Calculated properties

1. MnCr2V (I4/mmm, tetragonal): r2SCAN meta-GGA N(E) within ~0.4 eV of EF 0.640 states/eV per atom
2. Ba4Se3Te (Pmmm): r2SCAN meta-GGA formation enthalpy -2.30 eV/atom
3. (100) Sn2Cu2Sm surface (P4/nmm, tetragonal), 4.4 Å film: PET-OMat-S (machine-learned potential) E_surf 0.82 J/m2
4. CaCu2Ge (P63/mmc): r2SCAN meta-GGA a-axis length 4.150 Å, cell length c 9.868 Å
5. SnRuU (P31m, trigonal): AM05 N(E) within ~0.4 eV of EF 1.903 states/eV per atom, near-EF spin polarization 60.38 %, maximum local spin moment 1.401 Bohr magnetons
6. Ta10Ge5Si (F222, orthorhombic): r2SCAN meta-GGA a-axis length 9.344 Å, cell length b 9.344 Å, cell length c 12.02 Å
7. (10-11) AlB2-type MgB2 surface (P6/mmm, hexagonal), 12.7 Å film: DFT (PBEsol) vacuum work function 3.62 eV
8. SnGe2Si3N8 (Imm2, orthorhombic), neutral Si vacancy (4-fold site), 28-atom cell, from the pure elements: HSE06 hybrid DFT (remark: doubtful: it includes the strain energy of another functional's geometry) defect formation enthalpy ΔHf 8.35 eV